Computed values

1. ZrRuIrGa (F-43m): r2SCAN meta-GGA shear modulus 106 GPa, Young's modulus 275 GPa, Poisson ratio 0.29, density 12.2 g/cm³, hydrostatic bulk modulus 222 GPa, universal anisotropy index 0.00
2. AuSi₃Sr (I4mm): r2SCAN meta-GGA states at Fermi level with spin-orbit coupling 0.23 per eV per atom
3. B₂CaO₆Pd (R-3): r2SCAN meta-GGA electron mass (in the ab plane) 3.4 m_e, electron mass (along c) 4.2 m_e
4. CuGa₂Zr₂ (C2/m): r2SCAN meta-GGA electrons per atom (filled shells, Ga 4p) 2.6, band centre from the Fermi level (filled shells, Ga 4p) -2.48 eV
5. Cu6ZnIn (P-6m2): r2SCAN meta-GGA electrons per atom (filled shells, Cu 3d) 9.8, band centre from the Fermi level (filled shells, Cu 3d) -3.24 eV, electrons per atom (filled shells, Zn 3d) 10, band centre from the Fermi level (filled shells, Zn 3d) -7.59 eV, electrons per atom (filled shells, In 5s) 1.3, band centre from the Fermi level (filled shells, In 5s) -6.82 eV
6. Ba2SnTe4 (P21/m): r²SCAN+rVV10 volume 40 Å³ per atom
7. P₂Th (Pnma): r2SCAN meta-GGA bulk modulus 103 GPa
8. Nb₂PtRuSn₂ (I-42d): r2SCAN meta-GGA mean Bader basin volume (Nb) 15.7 Å³, mean Bader basin volume (Ru) 21.6 Å³, mean Bader basin volume (Pt) 24.7 Å³, mean Bader basin volume (Sn) 21.0 Å³
9. AgAu₆Mg₅ (Immm): r2SCAN meta-GGA interband ε2 (3 eV) 2.8, interband ε2 (5 eV) 2.9
10. GeMnRb₂Te₄ (I-42m): r²SCAN+rVV10 electron mass (in the ab plane) 0.42 m_e, electron mass (along c) 0.51 m_e
11. BrC₂CsN₂Ni (I4/mmm): HSE06 hybrid DFT calculated band gap 3.6 eV
12. AlEu (Pmmn), recoil-free γ-ray resonance absorption by europium-151: r2SCAN meta-GGA mean isomer shift against EuF3 -7.1 mm/s
13. Mn₄Ta₃V (P4/mmm): r2SCAN meta-GGA colour CIELAB (L*) 79, colour CIELAB (a*) 0.00, colour CIELAB (b*) 0.00, colour CIELAB (C*) 0.00
14. La4Ru2Zn (R-3m): r2SCAN meta-GGA wavelength (dip in reflectance) 660 nm, reflectance (dip in reflectance) 49 %
15. Cr₂HfNa₂S₆ (C2/m): r2SCAN meta-GGA electron mass (along b) 2.2 m_e, electron mass (at 2° from a) 2.3 m_e, electron mass (at 2° from the normal to the ab plane) 14 m_e
16. Pt3Cd (Cmmm): r2SCAN meta-GGA states at Fermi level with spin-orbit coupling 0.75 per eV per atom